PBE0-D3(BJ)//ωB97X-D3(BJ) predicts that the association complex formed by AlCl₃ and AlH(CH₃)₂ in the gas phase before they exchange ligands to yield AlHCl₂ and Al(CH₃)₂Cl (calculated as a singlet) (remark: not checked against measurements) has an enthalpy relative to the separated reactants at 298 K of -127.1 kJ mol⁻¹.